PBE+D3(BJ) run on Nb4Se7Te (P3m1), neutral Se vacancy (site 5 of 7), 36-atom cell, from the pure elements finished: energy of formation = 2.79 eV